Simulation summary

Within transition-state theory on HSE06-D3(BJ)//r²SCAN+rVV10 with a ωB97M-V cluster correction, the reaction O-H* + B(NMe2)3 → O-B(NMe2)2* + HNMe2 (first ligand exchange) on α-cristobalite SiO2(101) with a single-silanol surface concentration of 4.9 × 10¹⁴ cm⁻² (1.63 nm² cell) (remark: r2SCAN+rVV10 missed its lab check on barriers; a lower path may exist) is found to have a log10 of the first-order rate constant in s⁻¹ for barrier crossing from the adsorbed state at 100 °C of 4.7, a log10 of the first-order rate constant in s⁻¹ for barrier crossing from the adsorbed state at 200 °C of 6.3, a log10 of the first-order rate constant in s⁻¹ for barrier crossing from the adsorbed state at 300 °C of 7.3 and a log10 of the first-order rate constant in s⁻¹ for barrier crossing from the adsorbed state at 400 °C of 8.1.